[r2SCAN] ordered Mg₀.₅Zn₀.₅Te (I4̄2d, no. 122): heat of formation = -0.80 eV atom⁻¹
[PBEsol] C1 F1 La1 N2 (P2₁/m, no. 11): heat of formation = -1.75 eV atom⁻¹
[PET-OMat-S (machine-learned potential)] Ag3 Al3 Co2 (Cm, no. 8): heat of formation = -0.07 eV atom⁻¹
[LDA] Mn4 Ti1 V5 (P4/mmm, no. 123) (remark: doubtful: it includes the strain energy of another functional's geometry): heat of formation = -0.23 eV atom⁻¹
[PET-OMAD-S (machine-learned potential)] C2 Hf3 (R3̄m, no. 166): heat of formation = -0.85 eV atom⁻¹
[rMS-RPBEl] Bi1 Gd1 O2 S1 (Cm, no. 8) (remark: doubtful: it includes the strain energy of another functional's geometry): heat of formation = -1.65 eV atom⁻¹
[PET-OMat-S (machine-learned potential)] CaYS2 (P4/mmm): heat of formation = -2.07 eV atom⁻¹
[r2SCAN] Co1 Ni2 Pt3 (Cmmm, no. 65) (remark: doubtful: it includes the strain energy of another functional's geometry): heat of formation = -0.14 eV atom⁻¹
[r2SCAN] Cd1 Mg1 S3 Zn1 (P6₃mc, no. 186): heat of formation = -1.14 eV atom⁻¹
[PBEsol] Nb5 Pd1 Ru6 (Immm, no. 71): heat of formation = -0.22 eV atom⁻¹
[r2SCAN] Nb2MoAl12 (Cm): heat of formation = -0.22 eV atom⁻¹
[r2SCAN] CsMnBr₃ (cesium manganese tribromide) (P6₃/mmc, no. 194) (remark: not the ground state): heat of formation = -1.74 eV atom⁻¹
[PET-OMat-S (machine-learned potential)] PtIn5 (P21/m): heat of formation = -0.19 eV atom⁻¹
[PBEsol] Cd3 S2 Se1 (C2/c, no. 15): heat of formation = -0.51 eV atom⁻¹
[MACE-MPA-0 (machine-learned potential)] In4 Mn1 Rh5 (P4/mmm, no. 123): heat of formation = -0.40 eV atom⁻¹
[r2SCAN] Cu1 Ge2 Hf2 (C2/m, no. 12): heat of formation = -0.59 eV atom⁻¹
[optPBE-vdW] Cu2 Ir2 O3 S3 (Cm, no. 8) (remark: doubtful: it includes the strain energy of another functional's geometry): heat of formation = -0.49 eV atom⁻¹
[r2SCAN] ordered PbIn₀.₅Ga₁.₅O₄ (R3̄m, no. 166): heat of formation = -1.70 eV atom⁻¹
[OFR2] Mg2RhAl3 (P63/mmc) (remark: doubtful: it includes the strain energy of another functional's geometry): heat of formation = -0.43 eV atom⁻¹
[HSE06] Mg1 Sc4 Y5 (P4/mmm, no. 123) (remark: doubtful: it includes the strain energy of another functional's geometry): heat of formation = 0.07 eV atom⁻¹
[r2SCAN+SOC] Sc3 Se2 Si1 (C2/c, no. 15) (remark: doubtful: it includes the strain energy of another functional's geometry): heat of formation = -1.56 eV atom⁻¹
[r2SCAN] ordered Sr₀.₅Ca₁.₅Si₀.₅Ge₀.₅ (Pm, no. 6): heat of formation = -0.63 eV atom⁻¹
[r2SCAN] Ge1 Ir1 Ti1 (P6̄m2, no. 187): heat of formation = -0.75 eV atom⁻¹
[optPBE-vdW] Ga2 In1 Rh1 Sc4 (R3̄m, no. 166) (remark: doubtful: it includes the strain energy of another functional's geometry): heat of formation = -0.62 eV atom⁻¹
[r2SCAN] GaP (gallium(III) phosphide) (P4₂/mnm, no. 136): heat of formation = -0.43 eV atom⁻¹; vs measured: GaP (zincblende, F-43m): formation enthalpy -100.4 kJ/mol, or -0.5203 eV/atom (298.15 K)
[OFR2] ordered Cs₀.₇₅K₀.₂₅VN₂ (P4̄m2, no. 115): heat of formation = -0.98 eV atom⁻¹
[PBEsol] Ir2 Mn3 Se8 (C2/m, no. 12) (remark: not the ground state): heat of formation = -0.27 eV atom⁻¹
[r2SCAN] Pd3PtSe8 (R-3): heat of formation = -0.27 eV atom⁻¹
[MACE-MPA-0 (machine-learned potential)] Cr4 N1 (Fdd2, no. 43): heat of formation = -0.15 eV atom⁻¹
[HSE06] Hg1 Ir1 Mo1 Ni1 (I4/mmm, no. 139): heat of formation = 0.07 eV atom⁻¹
[r2SCAN] Cu1 In4 Mn3 (I4/mmm, no. 139) (remark: not the ground state; doubtful): heat of formation = 0.02 eV atom⁻¹
[SOGGA] Cd2 Cu1 Mg1 O4 (Cmmm, no. 65): heat of formation = -1.21 eV atom⁻¹